Simulation summary

With r²SCAN+rVV10, we obtain for WCd15Hg8Se16S8 (P1) a net spin moment of 0.00 Bohr magnetons per atom.
With r2SCAN, we obtain for Zr2B (P42/mnm) a net spin moment of 0.00 Bohr magnetons per atom.
With r²SCAN+rVV10, we obtain for SrCu2Ga3 (P6/mmm) a net spin moment of 0.00 Bohr magnetons per atom.
Calculations on La2Zn5Al (Amm2) with r²SCAN+rVV10 yield a net spin moment of 0.00 Bohr magnetons per atom.
With r2SCAN, we obtain for ZnFeMn6N2 (P4/mmm) (remark: the magnetic order is undecided) a net spin moment of 0.00 Bohr magnetons per atom.
With HSE06+D3, we obtain for Sc16In15GaS48 (P1) a net spin moment of 0.00 Bohr magnetons per atom.
With r2SCAN, we obtain for MnYB (P4/nmm) (remark: the magnetic order is undecided) a net spin moment of 0.69 Bohr magnetons per atom.
With r²SCAN+rVV10, we obtain for HfK2Br6 (Fm-3m) a net spin moment of 0.00 Bohr magnetons per atom.
With r²SCAN+rVV10, we obtain for 1T-CrSe2 a net spin moment of 0.77 Bohr magnetons per atom.
Calculations on Mn4Sr7O15 (P21/c) with r²SCAN+U yield a net spin moment of 0.00 Bohr magnetons per atom.
With HSE06, we obtain for chalcopyrite BeSiAs2 (I-42d) a net spin moment of 0.00 Bohr magnetons per atom.
Calculations on MgNb2O6 (P42/mnm) with r2SCAN yield a net spin moment of 0.00 Bohr magnetons per atom.